Calculated properties

[r²SCAN+rVV10] Ag2CuSnS4 (I-42m), neutral Ag vacancy: change in total cell magnetization due to one vacancy = 0.00 μB
[B3LYP] Pb7ZnZr8O24 (P1): volume per atom = 14.9 A^3/atom
[r²SCAN] ZrFeAl (Amm2): volume per atom = 16.2 A^3/atom
[r²SCAN+rVV10] Lu2GeTe (I41/amd), (100) surface: surface energy γ = 0.76 J/m²
[r²SCAN] Fe4Rh3 (R-3m), (21-37) surface: surface energy γ = 2.28 J/m²
[HSE06] Ba2ZnP2 (Ibam): computed band gap Eg = 1.21 eV
[r²SCAN] Cr4Re (I4/m): formation energy = 0.07 eV per atom
[r²SCAN] Sr2MnAs2 (Ibam): computed band gap Eg = 1.39 eV
[r²SCAN, with faces that a learned potential relaxed and DFT didn't] Y2PbS (I41/amd), face: (0 0 1): energy of formation of a 5 nm nanocrystal based on surface slabs optimised with an ML potential instead of DFT = -1.263 eV per atom
[HSE06] Ag2HgGeSe2S2 (Pc): computed direct band gap = 1.22 eV
[r²SCAN] TaRh6In5 (Cmmm): total magnetic moment per atom = 0.00 μB/atom
[r²SCAN] Rb2Ga2B2P4O16(OH)2 (P1): depth of the in-gap state of the self-trapped hole = 2.55 eV, EST (hole) = 0.997 eV
[r²SCAN] Cd6MnO8 (Fm-3m): max. atomic moment = 2.62 μB, μ0M = 0.00 T, energy gain of the FM state over the most stable alternative spin configuration = -4 meV per magnetic atom
[r²SCAN+rVV10] In15IrSe16S8 (Cm): shear modulus G = 8 GPa, E = 21 GPa
[r²SCAN+rVV10] (21-30) 8H-zinc sulfide surface (P63mc): surface energy γ = 0.76 J/m²
[r²SCAN] CuBiSbAs (P4/mmm): volume per atom = 23.2 A^3/atom
[r²SCAN] Hf8C4N (R-3m): crystallographic density Dx = 12.72 g cm⁻³, formation energy ΔEcp relative to the most competing phases = 50 meV/atom, cohesive energy = 7.61 eV per atom, DOS(EF) = 0.41 per eV per atom
[r²SCAN] Pt6ZnIn (P4/mmm): crystallographic density Dx = 18.12 g cm⁻³, formation energy ΔEcp relative to the most competing phases = 6 meV/atom, cohesive energy = 5.14 eV per atom, DOS(EF) = 0.80 per eV per atom
[r²SCAN] K6CdTe4 (P63mc), (0001) surface: surface energy γ = 0.26 J/m²
[r²SCAN] Sc2PdAg (Fm-3m): surface energy of the most stable facet and termination = 1.22 J/m², work function of the most stable termination of the lowest-energy surface = 3.58 eV
[r²SCAN] Tb4Rh7As6 (Im-3m): formation energy = -1.11 eV per atom
[r²SCAN] BeGeSb2 (I-42d): incompressibility = 58 GPa
[r²SCANh] ordered ZnSn0.125Ge0.875TeO6 (P312): computed band gap including spin-orbit coupling = 3.72 eV, crystallographic density Dx = 6.28 g cm⁻³, formation energy ΔEcp relative to the most competing phases = 21 meV/atom
[the study of doping limits (r²SCAN+rVV10, against HSE06's band edges)] LiZnI3 (Cmc21): n-type doping limit below the conduction band minimum = 1.55 eV, Fermi-level limit for hole doping, measured upward from the top of the valence band = 0.52 eV
[HSE06] InSiS3 (P-31m): computed direct band gap = 2.93 eV
[HSE06, as a correction to r²SCAN] (001) Hf3SiO8 surface (I-42m) (remark: about 0.4 eV less on a face of like energy): depth of the HSE06 conduction band minimum below the vacuum level = 2.51 eV, ionization potential from the HSE06 hybrid functional = 8.82 eV
[HSE06] tetragonal spinel lithium zinc niobate (P4322): computed direct band gap = 4.77 eV, computed band gap including spin-orbit coupling = 4.64 eV, crystallographic density Dx = 4.92 g cm⁻³, formation energy ΔEcp relative to the most competing phases = -7 meV/atom
[r²SCAN] ordered TiGa0.5Al0.5 (P4/mmm): incompressibility = 125 GPa
[r²SCAN] Cs16SF15 (Fm-3m), (211) surface (remark: perhaps lowered by a distortion): surface energy γ = 0.17 J/m²
[r²SCAN] (212) Nb3Tc surface (P4/mmm): vacuum work function = 3.75 eV
[r²SCAN] Cu3O2(BO3) (P21/c): total magnetic moment per atom = 0.00 μB/atom
[r²SCAN] NiFeS4 (P21/c), (010) surface (remark: on (010), C next to Fe, H to S): dissociation barrier of adsorbed CH4 (r2SCAN) = 2.15 eV, ΔE‡_diss from CH4(g) (r²SCAN) = 2.062 eV, DFT-r2SCAN energy of side-by-side CH4 dissociation products = 1.34 eV, energy of the CH4 dissociation transition state with the r2SCAN functional = 2.06 eV